Computed values

HSE run on Sc₅Sn₃ (space group P6₃/mcm, no. 193), substitutional gallium impurity at the tin site, site fraction 1/12 (remark: doubtful: it includes the strain energy of another functional's geometry) finished: substitution energy = 0.33 eV
PET-OMat-S (machine-learned potential) run on Y₃Si₄ (space group Cmcm, no. 63), substitutional germanium impurity at the silicon site (next to 2 Si), site fraction 1/16 finished: substitution energy = -0.04 eV
r²SCAN run on Pt₁₂PdIn₃ (space group P4/mmm, no. 123), substitutional cadmium impurity at the indium site (site 1 of 2), site fraction 1/6 finished: substitution energy = 0.76 eV
DFT-LDA run on Nb₃WCN₃ (space group P3m1, no. 156), substitutional oxygen impurity at the nitrogen site (site 1 of 3), site fraction 1/12 (remark: doubtful: it includes the strain energy of another functional's geometry) finished: substitution energy = -1.49 eV
HSE run on CrSbSe3 (space group Pnma), Ti substituting for Cr, 1 in 8 (remark: doubtful: it includes the strain energy of another functional's geometry) finished: substitution energy = -1.10 eV
mBEEF run on PbTe₂ (space group I4/mcm, no. 140), substitutional phosphorus impurity at the tellurium site, site fraction 1/16 finished: substitution energy = 0.88 eV
GGA-PBEsol run on MgCuInTe₃ (space group Cm, no. 8), substitutional gallium impurity at the indium site, site fraction 1/6 finished: substitution energy = 0.02 eV
r²SCAN run on chalcopyrite CuAlS2 (space group I-42d), As substituting for Cu, 1 in 10 finished: substitution energy = 3.19 eV
MACE-MPA-0 (machine-learned potential) run on V₃W₃Mo (space group P1̄, no. 2), substitutional rhenium impurity at the molybdenum site, site fraction 1/4 finished: substitution energy = -0.50 eV
r²SCAN run on Ge₂SbS₃ (space group P1̄, no. 2), substitutional selenium impurity at the antimony site, site fraction 1/6 (remark: doubtful: it includes the strain energy of another functional's geometry) finished: substitution energy = 0.75 eV
BEEF-vdW run on Hf2NbC3 (space group P-3m1), Sc substituting for Nb, 1 in 4 finished: substitution energy = -0.25 eV
SevenNet-l3i5 (machine-learned potential) run on Cr₂TiNbN₄ (space group P1, no. 1), substitutional sulfur impurity at the nitrogen site (site 5 of 8), site fraction 1/16 finished: substitution energy = 0.53 eV